Calculations on InAlAsSb (Pmm2) (on the lattice of InAlPSb) with DFT (PBEsol) yield a lowest optical phonon at the zone centre (negative if imaginary) of 44.68 cm⁻¹.